[optB88-vdW] CaMg4Pd2 (space group P42/mnm, No. 136), Al-on-Mg substitution, 1/16 substitution (remark: doubtful: it includes the strain energy of another functional's geometry): substitution energy = -0.43 eV